First-principles data

1. Cu2AuGaSe4 in I-42m, -1% biaxial strain in the (100) plane: PET-OMat-S (machine-learned potential) energy relative to the unstrained cell 0.443 meV/atom, mean in-plane stress, positive in tension -0.334 GPa
2. Ta4IrCu3 in Pmmm, #47, +2.25% uniaxial deformation along [010], cell otherwise fixed: SevenNet-0 (machine-learned potential) energy relative to the unstrained cell 4.472 meV/atom, uniaxial stress, positive in tension 4.132 GPa
3. zinc blende cobalt mononitride, biaxially strained by -1% in the (110) plane: CHGNet 0.3.0 (machine-learned potential) energy relative to the unstrained cell -0.194 meV/atom, mean in-plane stress, positive in tension -0.038 GPa
4. ordered Hg0.4Zn0.6S0.4Te0.6 in R3m, #160, +3% uniaxial deformation along [1-100], cell otherwise fixed: DFT-r2SCAN energy relative to the unstrained cell 5.440 meV/atom, uniaxial stress, positive in tension 2.105 GPa
5. D024 TiPt3 in P63/mmc, #194, +2.25% shear, axes [0001] and [11-20]: PET-OMat-S (machine-learned potential) energy relative to the unstrained cell 2.062 meV/atom, shear stress 1.922 GPa
6. Pb5CdSe3Te3 in P3m1, #156, biaxially strained by -1.5% in the (11-20) plane: GFN1-xTB (tight binding) energy relative to the unstrained cell 4.711 meV/atom, mean in-plane stress, positive in tension -1.855 GPa
7. Ni4AgPdSn8 in C2/m, #12, (001) plane strained biaxially by -3%, remaining dimensions unchanged: MACE-MPA-0 (machine-learned potential) energy relative to the unstrained cell 23.21 meV/atom, mean in-plane stress, positive in tension -6.655 GPa
8. TaPd in P4/nmm, -1.5% biaxial strain in the (001) plane: PET-MAD-S 1.6 (machine-learned potential) energy relative to the unstrained cell 8.051 meV/atom, mean in-plane stress, positive in tension -5.282 GPa
9. MgHg2ZnTe4 in P-4m2, +0.5% uniaxial strain along [001]: CHGNet 0.3.0 (machine-learned potential) energy relative to the unstrained cell 0.014 meV/atom, uniaxial stress, positive in tension 0.025 GPa
10. BaAg2GeSe3S in Cm, #8, biaxially strained by +1.5% in the (010) plane: DFT-r2SCAN energy relative to the unstrained cell 2.330 meV/atom, mean in-plane stress, positive in tension 0.992 GPa
11. BiN2F5 in Immm, #71, biaxially strained by +3% in the (100) plane: rev-vdW-DF2 energy relative to the unstrained cell -0.734 meV/atom, mean in-plane stress, positive in tension 0.406 GPa
12. InAlCl6 in C2, +1.5% uniaxial strain along [100], other dimensions held: PET-MAD-S 1.6+D3(BJ) (machine-learned potential) energy relative to the unstrained cell 0.989 meV/atom, uniaxial stress, positive in tension 0.853 GPa
13. Mg2NiAl in P63/mmc, #194, -0.75% axial strain in the [1-100] direction: EAM (force field) energy relative to the unstrained cell 0.102 meV/atom, uniaxial stress, positive in tension -0.222 GPa
14. Ga5Al2P4Sb3 in R3m, #160, biaxially strained by -1.2% in the (10-10) plane: DFT-r2SCAN energy relative to the unstrained cell 3.111 meV/atom, mean in-plane stress, positive in tension -1.761 GPa
15. U2OsC2 in I4/mmm, #139, biaxially strained by +2.4% in the (001) plane: PET-OMat-S (machine-learned potential) energy relative to the unstrained cell 18.14 meV/atom, mean in-plane stress, positive in tension 7.873 GPa
16. Y4Rh3Pt in P4/mmm, #123, biaxially strained by +3% in the (110) plane: DFT-PBEsol (remark: doubtful) energy relative to the unstrained cell 17.43 meV/atom
17. Nb5V2 in I4/mmm, -2.4% biaxial strain in the (001) plane: SevenNet-l3i5 (machine-learned potential) energy relative to the unstrained cell 8.659 meV/atom, mean in-plane stress, positive in tension -3.298 GPa
18. BaMg2Au2 in I4/mmm, #139, +1.5% uniaxial deformation along [001], cell otherwise fixed: PET-OMAD-S (machine-learned potential) energy relative to the unstrained cell 1.246 meV/atom, uniaxial stress, positive in tension 1.078 GPa
19. Cu2CdGeTe4 in I-42m, #121, +2% axial strain in the [001] direction: GAM energy relative to the unstrained cell 1.112 meV/atom, uniaxial stress, positive in tension 0.634 GPa
20. Rh5Cu2 in Immm, #71, -2.4% axial strain in the [001] direction: PET-OMAD-S (machine-learned potential) energy relative to the unstrained cell 7.484 meV/atom, uniaxial stress, positive in tension -8.124 GPa
21. Al7PAs6 in R3m, #160, biaxially strained by +2% in the (0001) plane: PET-MAD-S 1.6 (machine-learned potential) energy relative to the unstrained cell 8.897 meV/atom, mean in-plane stress, positive in tension 3.023 GPa
22. XeF4 (xenon tetrafluoride) in I4/m, #87, +4.5% shear, axes [001] and [110]: PET-MAD-S 1.6+D3(BJ) (machine-learned potential) energy relative to the unstrained cell 0.044 meV/atom, shear stress 0.106 GPa
23. Cd4ZnHgSe5Te in Cm, -1.5% uniaxial strain along [001]: PET-OMat-S (machine-learned potential) energy relative to the unstrained cell 0.793 meV/atom, uniaxial stress, positive in tension -0.570 GPa
24. C4H7I2NS2 in Cc, #9, +0.8% axial strain in the [010] direction: PET-MAD-S 1.6 (machine-learned potential) energy relative to the unstrained cell 0.026 meV/atom, uniaxial stress, positive in tension 0.060 GPa